{"compound": "wurtzite-type Al0.83Sc0.17N with lanthanum substituted on 16.7% of the cation sites", "system": "stress-free, one quasi-random Al32Sc8La8N48 cell, uniform polarization reversal through the layered hexagonal structure", "method": "r2SCAN+rVV10", "remark": "not checked against measurements", "switching barrier [meV per formula unit]": 216.7, "energy of the reversed state relative to the start, with the dopants left in place [meV per formula unit]": -22.8, "spontaneous polarization (half the charge switched along c) [μC/cm²]": 108.7}
{"compound": "amorphous In-Ga oxide (In:Ga = 1:2)", "system": "O atom (bonded to 3 Ga; to 1 In and 2 Ga without the defect; 2.05 Å from the defect) at interstitial H (charge -1; as a hydroxyl; nearest metals In at 2.6 Å, In at 2.7 Å, Ga at 2.9 Å, Ga at 3.0 Å and Ga at 3.2 Å)", "method": "r2SCAN", "remark": "such values missed their lab check; a learned potential made the glass; metals trap two of the electrons, and in HSE06 such forms are almost never as stable as charge +1; includes a lasting rearrangement of the glass", "quadrupole coupling C_Q of ¹⁷O [MHz]": 4.58, "field-gradient asymmetry η": 0.48}